## Y2Pt2Sn [#127]
r2SCAN-L results
density of states within about 0.4 eV of the Fermi level: 0.488 states/eV per atom